1. Ni segregated at the Σ7 (321)[-111] symmetric tilt grain boundary in fcc Rh, solute on the Rh site 0.5 Å away from the interface plane, boundary area of 0.81 nm² per solute atom: r2SCAN meta-GGA (remark: this method missed its lab check) segregation energy relative to a substitutional site in bulk Rh (negative = favorable segregation) -0.23 eV